DFT results

Formula	Space group	experiment	Functional	Formation energy from the elements [eV/atom]
CrO(SO4)	Cm, no. 8	-	r2SCAN+U	-1.67
BaYCuCoO5	P4mm, no. 99	-	r2SCAN	-2.29
LiTl2VO4	I-4, no. 82	-	r2SCAN	-1.92
ordered ZrI1.5Cl0.5	P21/m, no. 11	-	r2SCAN+rVV10	-1.24
ordered In0.5Al0.5N	Cm, no. 8	-	r2SCAN	-0.84
SbBr4Cl	C2/m, no. 12	-	r2SCAN+D4	-0.49
silver metavanadate	C2/c, no. 15	-	r2SCAN	-1.79
Ba2OS	R-3m	-	r2SCAN+rVV10	-2.55
Ba3CdTa2O9	P-3m1	-	r2SCANh	-3.08
La2HfO5	C2/c, no. 15	-	r2SCAN	-3.75
BaBiAuO2	P21/m, no. 11	-	r2SCAN+rVV10	-1.53
ThAsTe	P4/nmm, no. 129	-	r2SCAN+rVV10	-1.37
HfMoB4	P6/mmm, no. 191	-	r2SCAN	-0.66
Y4CoNi3Sb4	P-43m, no. 215	-	PBEsol	-0.87
PtAl3	Cmcm, no. 63	-	r2SCAN	-0.72
FeZrI4Br2	C2/m, no. 12	-	r2SCAN+U	-0.95
ScMnBi2	Pnnm, no. 58	-	r2SCAN	-0.39
Cs3Pb2F9	R3m, no. 160	-	r2SCAN+rVV10	-2.69
WTcCl6	C2/m	-	r2SCAN+U+rVV10	-0.97
BaIn2O4	P21/m, no. 11	-	r2SCAN	-2.17
Th3Ir2AuGa3	P-62m, no. 189	-	r2SCAN	-0.91
KAg2VS4	Pma2	-	r2SCAN+rVV10	-0.75
ScPdGe	P-62m, no. 189	-	r2SCAN	-0.97
CuMnF4	P21/c	-	r2SCAN+U	-2.39
SrCaFeF6	Imm2, no. 44	-	r2SCAN	-3.54
francium astatide	Pm-3m, no. 221	-	r2SCAN+rVV10	-1.56
Ti2V3C3N2	I4/mmm, no. 139	-	r2SCAN	-1.08
ε-tantalum nitride	P6/mmm, no. 191	formation enthalpy = -59 kcal/mol (B35 type, 298 K)	PBE	-0.71
ScPtZn2	Fm-3m, no. 225	-	r2SCAN	-0.73
LiInF4	P3, no. 143	-	r2SCAN	-2.91
rhenium trioxide	Cmcm, no. 63	ReO3 (Pm-3m): formation enthalpy = -605 kJ/mol (298 K)	PBE	-1.48
Na3Sn2C16	C2/m	-	r2SCAN+rVV10	-0.01